At the ωB97X-D3(BJ) level, gaseous AlH(SMe)⁻ (singlet, anion of: hydrido(methanethiolato)aluminium) shows an E_ZPE of 1.204 eV, a lowest harmonic frequency of 96 cm-1 and a highest harmonic frequency of 3113 cm-1.
According to CCSD(T)//ωB97X-D3(BJ), gaseous MoOCl3 (name: trichlorooxomolybdenum) (remark: not checked against measurements) has an IE_v of 8.86 eV, an IP_ad of 8.62 eV, an EA_vert of 2.50 eV, an adiabatic electron affinity (AEA) of 3.07 eV and an anion vertical electron detachment energy (VEDE) of 3.41 eV.
According to ωB97M-V//r2SCAN+rVV10, the reaction Ni(CH3)* + F* + Al(CH3)3(g) → Ni(CH3)2* + AlF(CH3)2(g) at a top Ni atom (originally bonded to 5 F) on NiF2(110) (1.20 nm² cell) (remark: not checked against measurements; includes a rearrangement of the surface) has an energy change on ligand uptake of 1.10 eV.
At the r2SCAN+rVV10 level, the etch step H(g) → H (on the site's own Si), with the surface's Ge-Si parted (the first reaction of H• near the Si-Si dimer bond of (*Ge)2(*SiH)SiH; Ge in place of two of the site's Si neighbours) on Si(100)-(2×1) surface with every surface dimer terminated by one H per atom (lateral cell area of 1.18 nm²) shows a ΔE_ZPE for the reaction, from isolated reactants to product of 0.20 eV.